Calculated properties

the aqueous cleavage of the Si-O bond of Si(OH)3-OSO2OH (a cluster model of SiO2 in sulfuric acid) by H3PO4 with H3O⁺ (3 further explicit waters, etchant at 1 mol/L, its parts already together, associative path) was studied in r²SCAN-D4/SMD//B3LYP-D4 (remark: this method missed its lab check), where its Gibbs energy of the product complex relative to the separated reactants (25 °C) equals -16.3 kJ/mol.
Within r²SCAN, Si_i near the SiO2/Si3N4 interface (2.4 Å into the amorphous Si3N4 from interface 1, bonded to 2 N + 1 O + 1 Si at charge +2, bonded to 2 N + 1 Si at charge -2) (remark: one site in one model; the glass itself may hold the carrier; includes a wider rearrangement of the stack; the defect moves or rebonds away from this site; its depth differs with its charge; the same calculation in HSE06 missed its lab check) is found to have a transition level above valence band of amorphous Si3N4 (0/-2) of 2.61 eV.
An O atom (neighbours Zn at 1.91 Å (which has 4 O), Zn at 1.92 Å (4 O), Zn at 1.94 Å (3 O); 2.69 Å from the defect) at an O vacancy with one H 3.4 Å away (charge 0; as H on metal; the missing O was bonded to 1 In, 2 Ga and 1 Zn; the metals nearest to the vacant site are In at 1.8 Å, Zn at 2.0 Å, Ga at 2.5 Å, Ga at 3.2 Å and Ga at 3.3 Å) in amorphous In-Ga-Zn oxide (In:Ga:Zn = 1:2:1) was studied in HSE06 on r²SCAN geometries (remark: a learned potential made the glass; this form is never the stable one in HSE06), where its net s spin on the atom (in its PAW sphere) equals 0.006 electrons and its net p spin on the atom (in its PAW sphere) equals 0.058 electrons.
A surface Al atom (bonded to 5 O; 1.5 Å below the adsorbate-free surface's top heavy atom) beside the adsorbed product of the step BCl3 → BCl2* + Cl* on pristine (0001) facet of α-phase Al2O3 (coverage 0.73 per nm²) was studied in r²SCAN ΔSCF on r²SCAN+rVV10 geometries (remark: its lab check passed, but had no case like this; the product may have lower forms), where its core-level Al 2p3/2 binding-energy shift (relative to the substrate's own line) equals 0.12 eV, its initial-state part of the Al 2p3/2 shift (relative to the substrate's own line) equals -0.01 eV and its final-state (screening) part of the Al 2p3/2 shift (relative to the substrate's own line) equals 0.13 eV.
Within RPBE on r²SCAN geometries, vacancy-assisted tungsten migration in Al3 Nb1 (I4/mmm, No. 139) (starting from W on Al's site and a vacancy of Al, whose lowest pair has W moved to Nb's site) (remark: not checked against measurements; the host rearranges differently round the pair and the lone vacancy) is found to have a solute-vacancy binding energy (positive if they attract) of 0.63 eV.
The reaction H* + H* → H2(g) (recombinative desorption) at two bonded surface atoms (C-H and C-H) on diamond(110):H (1.07 nm² cell) was studied in rev-vdW-DF2//r²SCAN+rVV10 (remark: r2SCAN+rVV10 missed its lab check on barriers; a spin crossing wasn't calculated; its electronic state is in doubt; the saddle may be that of another motion), where its activation barrier equals 4.17 eV and its reverse barrier (from the adsorbed products) equals 0.98 eV.
Sb-substituted InGaZnO4 (R3m, 11.1% of the Zn sublattice, 1.4×10²¹ cm⁻³) (crystal with Ga and Zn in separate layers, periodic array of neutral dopants, at the undoped r2SCAN lattice, site symmetry m, no spin-orbit coupling) was studied in TASK on r²SCAN geometries (remark: the same calculation in HSE06 missed its lab check; another form is close in energy, and other methods may prefer it), where its calculated change in the band gap on doping (between the host-like band edges) equals 0.514 eV.
Oxygen substituting for nitrogen next to aluminum substituting for boron in hexagonal BN (at the measured lattice, charge +1) was studied in r²SCAN, where its Bader charge of B (mean over 4 atoms 3.3 Å from the defect's centre) equals 2.21 e.
Within DD-RSH-CAM, vanadium (V, which isn't a vacancy) on Ga's site in CuAu-ordered GaAlAs2 (P-4m2) (an ordered alloy) (remark: less sure for a partly filled d or f shell; this method missed its lab check) is found to have a transition level above valence band (0/-1) of 1.30 eV and a transition level below conduction band (0/-1) of 0.71 eV.
the gas-phase dissociative ionization e⁻ + Zn(SMe) → Zn + SMe⁺ (rearranged) + 2 e⁻ was studied in r²SCAN-D4//ωB97X-D3(BJ) (remark: not checked against measurements), where its thermochemical threshold energy at 0 K equals 9.09 eV.
Within rev-vdW-DF2, the band of the Hf-O stretch of O bonded to Hf and two W (mixed with the W-O stretch of O bonded to Hf and two W; one mode per cell) at the reacting site after the step HfCl4 → HfCl3* + Cl* on W(110), with half a layer of O in threefold hollows (2×1) (1.1 nm² cell) (remark: the product may have lower forms) is found to have a mean length of the stretching bonds of 1.984 Å.
the first intermediate in the aqueous cleavage of the Si-N bond of Si(OSiH3)(NH2)2-NHSiH3 (a cluster model of silicon oxynitride) by H2PO4⁻ (3 further explicit waters, etchant at 1 mol/L, associative path; at this point: adduct) was studied in ωB97M-V/SMD//B3LYP-D4, where its Si-N Wiberg bond order (bond to the leaving group) equals 0.77, its intrinsic atomic orbital charge on the central Si equals 1.76 e and its intrinsic atomic orbital charge on the leaving N equals -1.17 e.